[harmonic transition-state theory on rev-vdW-DF2] dissociation of adsorbed SiH(CH3)3 into adsorbed SiH(CH3)2 and adsorbed CH3 on Ru(0001) bearing 2.5 acetylacetonate ligands per nm², 1.59 nm² cell, acac: acetylacetonate (remark: this method missed its lab check on clean surfaces' barriers; the saddle has no imaginary mode on a rigid slab; DFT didn't follow the whole path; an earlier saddle may be higher; may be too fast, as any rise to the separated fragments isn't counted): log10 of the forward rate constant in s⁻¹ at 200 °C = 2.8, log10 of the forward rate constant in s⁻¹ at 300 °C = 4.0, log10 of the forward rate constant in s⁻¹ at 400 °C = 4.8
[harmonic transition-state theory on r2SCAN+rVV10//rev-vdW-DF2] CH3CH2I* → CH2CH2I* + H* on Cp-precovered Rh(111) (1.9 Cp/nm²), 1.57 nm² cell (remark: the same calculation in rev-vdW-DF2 missed its lab check on clean surfaces' barriers; only an estimate, as no saddle converged; the slab's lower magnetic state isn't used; further bonds break past the saddle): log10 of the forward rate constant in s⁻¹ at 200 °C = 6.3, log10 of the forward rate constant in s⁻¹ at 300 °C = 7.4, log10 of the forward rate constant in s⁻¹ at 400 °C = 8.1